First-principles data

pyrite-type magnesium ditelluride (space group Pa-3, No. 205) by DFT (r2SCAN) => ΔH_f -0.7 eV atom⁻¹